LAK ΔSCF on r²SCAN geometries predicts that an O atom (neighbours Ga at 1.90 Å (which has 3 O), Ga at 2.14 Å (4 O), In at 2.19 Å (6 O), In at 2.37 Å (6 O); 2.61 Å from the defect) at an O vacancy (charge 0; the missing O was bonded to 1 In and 2 Ga; nearest metals Ga at 1.6 Å, Ga at 1.9 Å, In at 2.0 Å, Ga at 3.2 Å and In at 3.2 Å) in amorphous ternary oxide containing indium and gallium in a mole ratio of 3 to 1 (remark: not checked against measurements; a learned potential made the glass) has a core-level O 1s binding-energy shift (relative to its element's mean in the defect-free film) of -0.06 eV.
r²SCAN+rVV10 gives the reaction Bi (adatom) + As (top layer) → Bi (top layer) + As (adatom) (an adatom's exchange into the top layer) on clean InAs (110) (cell cross-section 1.57 nm² parallel to the surface) a zero-point correction to the activation barrier of -0.01 eV and a zero-point correction to the reaction energy of -0.01 eV.
transition-state theory on r²SCAN+rVV10 gives the reaction Si-CH3 + HF → Si-F + CH4 of one molecule with one Si-CH3 bond in p-OSG (SiCOH) with 2 CH3 per 3 Si (cell composition Si₂₇C₁₈O₄₅H₅₄) (single typical site: bond length 1.84 Å, Si under attack with 3 O and 1 C neighbors, departing C with 3 H and 1 Si neighbors and angles to the bond of 111°, 111° and 111°) (remark: not checked against measurements; the glass is a bond-switching model; no tunnelling or back reaction) a log10 of the prefactor in s⁻¹ (including the zero-point term, 900 °C) of 12.9.
r²SCAN-D4//PBE0-D3(BJ) predicts that the gas-phase reaction Ge(nPr)Cl3 → GeCl3 + nPr has a bond dissociation enthalpy at 298 K of 289.7 kJ/mol.
HSE06 on r²SCAN+rVV10 geometries predicts that Pca2₁ HfO₂ with In on 3.12% and Ta on 3.12% of the cation sites (zero external stress, single Hf₃₀InTaO₆₄ SQS cell, concerted ferroelectric switching via tetragonal geometry) has a calculated band gap (at the transition state) of 5.64 eV.
PBEsol + non-self-consistent spin-orbit coupling on rescaled r²SCAN geometries gives a free-standing 1.78 nm thick (101) film of WSi2 in I4/mmm (18 atomic layers, both faces Si-terminated and cut 0.99 Å above the next W layer) a density of states at the Fermi level of 0.395 states/(eV atom).
ωB97M-V//r²SCAN+rVV10 predicts that SiH₂ on clean monoclinic ZrO₂(1̄11) (coverage 0.75 × 10¹⁴ cm⁻², molecular state) (remark: not checked against measurements; a bond of the surface opens) has an adsorption energy (negative if bound) of -1.82 eV.
r²SCAN+rVV10 gives an inhibitor layer of hexafluoroacetylacetone (enol) (bound by Hhfac → C5HO2F6* + ½ H2) on clean TiN (100) facet (cell footprint 1.78 nm²) (remark: this method missed its lab check on layers' densities and losses) a reaction energy per added molecule (from 0 to 0.6 per nm²) of -3.35 eV, a reaction energy per added molecule (from 0.6 to 1.1 per nm²) of -3.27 eV, a reaction energy per added molecule (from 1.1 to 1.7 per nm²) of -3.03 eV and a reaction energy per added molecule (from 1.7 to 2.2 per nm²) of -2.69 eV.
rev-vdW-DF2 gives the reaction Mo(cyclo[CCHCHCHCH])* → Mo* + cyclo[CCHCHCHCH]* on Si-terminated tetragonal MoSi2(112) (remark: this method puts whole depositions too far uphill) a reaction energy (each species adsorbed separately) of 2.08 eV.
transition-state theory on optB88-vdW//r²SCAN+rVV10 predicts that the reaction SiMe3(NMe2) → C5H14NSi* + H* (by C-H scission; SiMe3(NMe2) = (dimethylamino)trimethylsilane) on Ru(0001) with 1 ML of H in fcc hollow sites (cell footprint 1.01 nm², gas pressure set to 10 Pa) (remark: r2SCAN+rVV10 missed its lab check on sticking probabilities; a structure isn't fully relaxed; another reaction may be faster; the saddle may be that of another motion) has a Arrhenius activation energy of the reaction from the adsorbed state (250 °C) of 1.32 eV, a log10 of the rate constant of the reaction from the adsorbed state in s⁻¹ (250 °C) of -0.7, a log10 of the reverse rate constant in s⁻¹ (250 °C) of 10.3 and a log10 of the reaction probability per collision (250 °C) of -11.1.
rev-vdW-DF2//r²SCAN+rVV10 predicts that atomic F adsorbed on hydroxylated monoclinic HfO2(-111), with 2.3 terminal OH and 2.3 bridging OH per nm² (coverage 0.76 per nm²) (remark: not checked against measurements) has an adsorption energy (negative if bound) of -3.04 eV and an adsorption energy (against half a free F2 molecule) of -1.86 eV.
binary-encounter-Bethe (BEB) theory on Hartree-Fock orbitals with an ωB97M-V threshold predicts that gaseous GaF3(CO) (name: carbonyltrifluorogallium) (remark: not checked against measurements; its ionization threshold is unsure) has a total electron-impact ionization cross section at 200 eV of 7.25 Å², a total electron-impact ionization cross section at 500 eV of 4.98 Å² and a total electron-impact ionization cross section at 1000 eV of 3.25 Å².
optB86b-vdW gives an antiparallel bilayer of WS2 on MoS2 in AbA AcA stacking (stacking written from the bottom layer up, anion sites capitalized, lattice mismatch fully accommodated by strain) (remark: not checked against measurements; sensitive to the choice of valence shells) an energy relative to AbA BaB stacking of 66.13 meV per unit cell and an interlayer spacing between the facing atomic planes of 3.613 Å.
r²SCAN on r²SCAN+rVV10 geometries predicts that a C atom (in C3H9Si; bonded to 3 H and Si, and to Al of the surface) of reacted SiMe4 (split into C3H9Si (on Al and N) and CH3 (on Al)) on clean (101̄0)-oriented AlN surface (adsorption density 1.08 nm⁻²) (remark: other products may be lower) has a Bader charge of C (ground state) of -0.89 e, a Bader charge of C (with the core hole, counting its charge) of -1.50 e and an adsorbate's gain of Bader electrons with the core hole (which overstates the charge transfer) of 0.16.
transition-state theory with Eckart tunneling on ωB97M-V//ωB97X-D3(BJ) predicts that the gas-phase protolysis Mo(N(CH3)2)4 + CH3OH → Mo(N(CH3)2)3(CH3O) + HN(CH3)2 (remark: this method missed its lab check on rates) has a log10 of the reaction probability per collision (100 °C, high-pressure limit) of -6.8, a log10 of the reaction probability per collision (200 °C, high-pressure limit) of -6.5, a log10 of the reaction probability per collision (300 °C, high-pressure limit) of -6.3 and a log10 of the reaction probability per collision (400 °C, high-pressure limit) of -6.0.
HISS gives a Ga vacancy with added H near the interface of amorphous SiO2 on amorphous InGaZnO4 (model 2) (2.4 Å into the amorphous InGaZnO4 from interface 1) (remark: one site in one model; a metastable level in HSE06; the glass itself may hold the carrier; the defect moves or rebonds away from this site; includes a wider rearrangement of the stack; its depth differs with its charge; the same calculation in HSE06 missed its lab check) a transition level above valence band of amorphous InGaZnO4 (0/-1) of 2.97 eV.